GAM predicts that an Au_{Ru} center in Al3Ru2 (I4/mmm) (1 in 18) (remark: doubtful: it includes the strain energy of another functional's geometry) has a ΔE_sub of 1.15 eV. WC predicts that the ordered InAs0.2Sb0.8 (100) surface (I-4) (20.3 Å film) has an electron affinity χ of 3.71 eV. r2SCAN meta-GGA gives As substituting for Se (site 2 of 2) in Pb4SSe3 (P4/mmm) (1 in 12) an a-axis lattice constant of 4.315 Å, a cell parameter along the c axis of 12.27 Å, a mean distance between the dopant and its 6 nearest neighbours of 3.009 Å and a relative change in volume per atom of -0.832 %. vdW-DF-C09 gives the HgO2Sr (11-20) surface (R-3m) (11.5 Å film) an ionization energy of 3.67 eV. HSE06 hybrid DFT gives the Au6CaLa5 (100) surface (Immm) (7.9 Å film) a vacuum work function of 2.83 eV. r2SCAN meta-GGA predicts that the CsFI (101) surface (I4/mmm) (8.5 Å film) has a surface energy γ of 0.14 J/m². r2SCAN meta-GGA predicts that GaNi2P (P2_1/c) has a volume per atom of 12.4 Å^3/atom. HSE06+D3(BJ) predicts that ordered In0.75Ga0.25Te0.375Se0.375S0.25 (Cm) (remark: doubtful: it includes the strain energy of another functional's geometry) has an E_mix (ref. In3GaSe3S and In3GaTe3S, both R3m) of 6.176 meV/atom. DFT (PBEsol) gives Ti4WRu3 (P4/mmm) a mean density of states in a window of roughly ±0.4 eV centred on E_F of 0.546 states/eV per atom. r2SCAN meta-GGA predicts that a neutral Nb_{Ti} center (site 2 of 3) in C6NbTi5 (P2/m) (24-atom cell) has a mean density of states in a window of roughly ±0.4 eV centred on E_F of 0.233 states/eV per atom. DFT (PBEsol) gives the AlN5Sc2Y2 (110) surface (C2/m) (12.1 Å film) an electron affinity χ of 2.23 eV. r2SCAN+rVV10 gives NiO8Re2 (P-3m1) a reciprocal of the direction-averaged inverse hole effective mass of 3.390 m_e and a maximum site-projected spin moment of 1.707 Bohr magnetons. mBEEF gives CCrMo2N2 (P-6m2) a calculated band gap of 0.00 eV. MS-PBEl gives Cd substituting for Cu in CaCuO2 (P4/mmm) (1 in 8) a mean density of states in a window of roughly ±0.4 eV centred on E_F of 0.154 states/eV per atom. PET-OMat-S (machine-learned potential) gives an Au_{Cu} center in AlCuGa2Sr (I-4m2) (1 in 5) a ΔE_sub of -0.77 eV. HSEsol gives In4LaSr3 (P4/mmm) a mean density of states in a window of roughly ±0.4 eV centred on E_F of 0.445 states/eV per atom.